Calculations on a Mo$_\text{Ag}$ center in tetragonal silver indium sulfide with the study of a defect (r²SCAN, against HSE06's band edges) yield an E$_{form}$ (mid-gap Fermi level, growth conditions favoring the defect) of 3.05 eV.

Calculations on a C$_\text{N}$ center in (NO$_2$)AsF$_6$ (nitronium hexafluoroarsenate) (C2/m, no. 12) with the study of a defect (r²SCAN+rVV10, against HSE06's band edges, with one trapped carrier's self-interaction removed) yield an E$_{form}$ (mid-gap Fermi level, growth conditions favoring the defect) of 3.23 eV.